Calculated properties

formula  system  theory  remark  0 K thermochemical limit for the reaction [eV]
gas-phase dissociative electron attachment e⁻ + BMe2(NC4H8) → BMe2⁻ + NC4H8  ligand: pyrrolidino  CCSD(T)//ωB97X-D3(BJ)  not checked against measurements  5.20
gas-phase dissociative ionization e⁻ + Hf(SiCl3)(NMe2)3 → Hf(NMe2)3 + SiCl3⁺ + 2 e⁻  -  ωB97M-V//ωB97X-D3(BJ)  not checked against measurements  11.42
gas-phase dissociative electron attachment e⁻ + SeH(NEt2) → Se(NEt2) + H⁻  -  r²SCAN-D4//ωB97X-D3(BJ)  not checked against measurements  1.91
the gas-phase ion-pair formation e⁻ + Sc(NH2)(OiPr)2 → Sc(NH2)(OiPr)⁺ + OiPr⁻ + e⁻  -  r²SCAN-D4//ωB97X-D3(BJ)  not checked against measurements  8.72
gas-phase dissociative ionization e⁻ + CoCl2(SMe2) → CoCl2 + Me2S⁺ + 2 e⁻  -  CCSD(T)//ωB97X-D3(BJ)  not checked against measurements  9.65
gas-phase dissociative ionization e⁻ + InMe2(iPr-amd) → InMe2⁺ + iPr-amd + 2 e⁻  iPr-amd: N,N'-diisopropylacetamidinato  r²SCAN-D4//ωB97X-D3(BJ)  not checked against measurements  9.41
gas-phase dissociative ionization e⁻ + GaMe(NEt2) → Ga(NEt2)⁺ + CH3 + 2 e⁻  -  CCSD(T)//ωB97X-D3(BJ)  not checked against measurements  8.44
the gas-phase dissociative ionization e⁻ + Sc(NMe2)3 → Sc(NMe2)2⁺ + NMe2 + 2 e⁻  -  r²SCAN-D4//ωB97X-D3(BJ)  not checked against measurements  8.71
gas-phase ion-pair formation e⁻ + Si(NMe2)(OEt) → Si(OEt)⁻ + NMe2⁺ (rearranged) + e⁻  -  PBE0-D3(BJ)//ωB97X-D3(BJ)  not checked against measurements  9.15
NiPr2⁻ + ZrCl3 fragmentation channel in DEA to gaseous ZrCl3(NiPr2)  -  B2GP-PLYP-D3(BJ)//ωB97X-D3(BJ)  not checked against measurements  3.43
gas-phase ion-pair formation e⁻ + Hf(allyl)(NMe2)3 → Hf(NMe2)3⁺ + allyl⁻ + e⁻  -  B2GP-PLYP-D3(BJ)//ωB97X-D3(BJ)  not checked against measurements  7.76
the gas-phase dissociative electron attachment e⁻ + VCl3(NiPr2) → VCl3 + NiPr2⁻  -  r²SCAN-D4//ωB97X-D3(BJ)  not checked against measurements  2.33
gas-phase dissociative electron attachment e⁻ + NbO(OH)(OiPr)2 → NbO(OH)(OiPr) + OiPr⁻  -  r²SCAN-D4//ωB97X-D3(BJ)  not checked against measurements  2.95
dissociative ionization of gaseous MgH(NiPr2) into Mg(NiPr2) + H⁺ + 2 e⁻ by electron impact  -  r²SCAN-D4//ωB97X-D3(BJ)  not checked against measurements  16.49
the gas-phase dissociative ionization e⁻ + Mg(OiPr)2 → Mg(OiPr) + OiPr⁺ (rearranged) + 2 e⁻  -  B2GP-PLYP-D3(BJ)//ωB97X-D3(BJ)  not checked against measurements  9.70
electron-impact ion-pair formation from gas-phase MnBr(CO)3 producing MnBr(CO)2⁻ and CO⁺  -  CCSD(T)//ωB97X-D3(BJ)  not checked against measurements; some of this molecule's thresholds have a large triples correction; a ground state's spin is unsure  13.46